Computed values

SiTe (Cmc21), sheet, 3 layers / LDA / electron affinity: 4.29 eV
SrCaZnP2 (100) (Cmc21, No. 36), 8.2 Å thin film / HSE06 / electron affinity: 2.59 eV
Mg3HfTi2N6 (C2/m), (010) surface, 13.8 Å film / HSE06 / electron affinity: 3.27 eV
BaN6 (P21/m), (010) surface, 10.8 Å film / r2SCAN / electron affinity: 1.21 eV
RbBaBr3 (100) (Pmmn, No. 59), 9.8 Å thin film / r2SCAN+rVV10 / electron affinity: 1.81 eV
PbZnTe2, neutral point defect v_{Zn} in a sheet, calculated in a cell of 36 atoms / HSE06 (remark: doubtful) / electron affinity: 5.75 eV
GaAsO4 (110) (C2221, No. 20), 5.0 Å thin film / optPBE-vdW / electron affinity: 4.97 eV
TiSnPt2Se8 (Cm), sheet, 3 layers / r2SCAN (remark: doubtful: the reference from which the result counts may be unsound) / electron affinity: 4.92 eV